atomic Br adlayer on Si-terminated TiSi(210) (b < c < a), 0.97 nm² cell | RPBE//rev-vdW-DF2 (remark: not checked against measurements) | mean formation energy per adsorbate (1.0 per nm², against Br2(g)) -1.66 eV | mean formation energy per adsorbate (2.1 per nm², against Br2(g)) -1.64 eV | mean formation energy per adsorbate (4.1 per nm², against Br2(g)) -1.59 eV | mean formation energy per adsorbate (6.2 per nm², against Br2(g)) -1.38 eV | mean formation energy per adsorbate (7.2 per nm², against Br2(g)) -1.30 eV | mean formation energy per adsorbate (8.2 per nm², against Br2(g)) -1.13 eV
clean Mo(110), trimethylgallium adsorbed on a full inhibitor layer of (dimethylamino)trimethylsilane (bound by SiMe3(NMe2) → SiC5H14N* + ½ H2; 2.0 per nm²), 1.54 nm² cell | rev-vdW-DF2//r2SCAN+rVV10 (remark: not checked against measurements; it binds more strongly between the inhibitors) | molecular adsorption energy (negative if bound) -0.35 eV
AlN(10-10), with one NH2 on each top Al and one H on each top N, band of the wag of NH2 bonded to Al and Hf (mixed with the twist of NH2 bonded to Al and Hf; 2 modes per cell) at the reacting site after the step N-H* + Hf(NEtMe)4 → N-Hf(NEtMe)3* + HNEtMe, 0.9 nm² cell | r2SCAN+rVV10 (remark: noisy force constants; the product may have lower forms) | share of the named motion in the band 43 %
a-In–Ga–Zn–O with cation ratio In:Ga:Zn = 1:3:6, O atom (bonded to 1 Ga and 3 Zn at 1.84 to 2.26 Å), defect-free, quenched sample 1 | LAK on r2SCAN geometries (remark: such values missed their lab check; a learned potential made the glass; the sign means little, as η is near 1) | quadrupole coupling C_Q of ¹⁷O 3.87 MHz
hydroxyl-covered monoclinic ZrO2(-111) with a bridging OH density of 4.5 × 10¹⁴ cm⁻², C atom (in C6H13S; bonded to 3 H and C) of reacted HexSH (split into C6H13S (on Zr) and H (on O)), coverage 0.75 per nm² | PBEsol ΔSCF on r2SCAN+rVV10 geometries (remark: its lab check passed, but had no case like this; other products may be lower) | core-level C 1s binding energy (from the vacuum level of the adsorbate-free surface, calibrated to one measured line) 289.24 eV
iodine transfer from adsorbed SiI3CH3 to the Si-terminated (10-11) surface of hexagonal MoSi2 to form adsorbed SiI2CH3 | harmonic transition-state theory on r2SCAN+rVV10//rev-vdW-DF2 (remark: the same calculation in rev-vdW-DF2 missed its lab check on barriers; the surface itself rearranges) | log10 of the forward rate constant in s⁻¹ (200 °C) 9.0 | log10 of the forward rate constant in s⁻¹ (300 °C) 9.6 | log10 of the forward rate constant in s⁻¹ (400 °C) 10.0 | log10 of the backward rate constant in s⁻¹ (300 °C, per site at unit coverages) -3.5 | log10 of the reaction probability per collision from the gas (300 °C) -2.0
C2HF3 + F⁻ channel of DEA to gaseous CHF2CF2, parent molecule: 1,1,2,2-tetrafluoroethyl radical | PBE0-D3(BJ)//ωB97X-D3(BJ) (remark: not checked against measurements) | thermochemical threshold energy at 0 K -0.61 eV
aqueous conversion of [Sn(HO2)(OH)3(H2O)2] (octahedral, singlet, ligand bound by 1 O, protonated at O) to [Sn(HO2)(OH)3(H2O)] (trigonal bipyramidal, singlet, ligand bound by 1 O, protonated at O), balanced by liquid water; ligand, in any protonation state: peroxide | r2SCAN-D4/SMD//B3LYP-D4 with no outer waters (remark: not checked against measurements) | standard Gibbs energy change at 25 °C 14.8 kJ/mol
gaseous CHCl=CHCl, name: (Z)-1,2-dichloroethylene | ωB97X-D3(BJ) | Hirshfeld charge on each Cl atom -0.01 e | Hirshfeld charge on each CH group 0.01 e
the gas-phase reaction Cu(tfac) → Cu + tfac, tfac: trifluoroacetylacetonato | r2SCAN-D4//PBE0-D3(BJ) (remark: not checked against measurements) | bond dissociation enthalpy at 298 K 354.5 kJ/mol
hydroxylated monoclinic HfO2(-111), with 2.3 terminal OH and 2.3 bridging OH per nm², surface Hf atom (bonded to 6 O, and to F of the adsorbate; 2.0 Å below the adsorbate-free surface's top heavy atom) beside reacted HF (split into F (on Hf) and H (on O)), coverage 0.76 per nm² | PBEsol ΔSCF on r2SCAN+rVV10 geometries (remark: its lab check passed, but had no case like this; other products may be lower; less sure for a transition metal in a compound) | core-level Hf 4f7/2 binding-energy shift (relative to the substrate's own line) 0.14 eV
a-InGaZnO4 (cooling rate 270 K/ps), O atom (bonded to 2 Ga and 1 Zn; 3.56 Å from the defect) at interstitial H (charge -1; as H on metal; nearest metals Zn at 1.7 Å, In at 1.9 Å, Zn at 2.6 Å, Ga at 2.8 Å and Ga at 3.0 Å) | HSE06 on r2SCAN geometries (remark: such values missed their lab check; a learned potential made the glass; usually not the lowest form at this charge) | quadrupole coupling C_Q of ¹⁷O 6.09 MHz
polar orthorhombic (Pca21) HfO2 with Sr on 6.25% of the cation sites and compensating vacancies on 3.12% of the O sites, (111) film at +2% biaxial strain, one quasi-random Hf30Sr2O62 cell, single domain, axis 1 the long one and 3 along the polarization as counted from fluorite | r2SCAN (remark: not checked against measurements; the polar phase is strongly distorted) | elastic constant C44 71 GPa | elastic constant C55 45 GPa | elastic constant C66 48 GPa
Si(100)-(2×1):H with H–Si–Si–H dimers, Si atom (in Cl2HSi; bonded to H and 2 Cl, and to Si of the surface) of the adsorbed product of the step Si-H* + SiHCl3 → Si-SiHCl2* + HCl, coverage 0.85 per nm² | HSE06 ΔSCF on r2SCAN+rVV10 geometries (remark: its lab check passed, but had no case like this; the product may have lower forms) | core-level Si 2p3/2 binding energy (from the vacuum level of the adsorbate-free surface, calibrated to one measured line) 106.46 eV | core-level Si 2p3/2 binding-energy shift (relative to the substrate's own line) 2.55 eV
acid hydrolysis of the Si–N bond in SiH3-NHSiH3 (a cluster model of H-rich nitride or polysilazane) by H3O⁺ in aqueous solution, 3 further explicit waters, etchant at 1 mol/L, associative path | LC-ωPBE-D3(BJ)/SMD//B3LYP-D4 (remark: this method missed its lab check) | Gibbs energy of the reactant complex relative to the separated reactants (25 °C) 31.4 kJ/mol | Gibbs energy of the intermediate relative to the separated reactants (adduct, 25 °C) 12.8 kJ/mol | Gibbs energy of the product complex relative to the separated reactants (25 °C) -23.3 kJ/mol
an isolated pair of neutral O and Sr atoms, lowest electronic state found, relative to the separate atoms | scalar-relativistic Hartree-Fock (remark: not checked against measurements) | interaction energy (0.45 Å apart) 873.1 eV | interaction energy (0.5 Å apart) 651.3 eV | interaction energy (0.6 Å apart) 381.2 eV | interaction energy (0.7 Å apart) 225.2 eV | interaction energy (0.8 Å apart) 131.6 eV | interaction energy (0.9 Å apart) 76.98 eV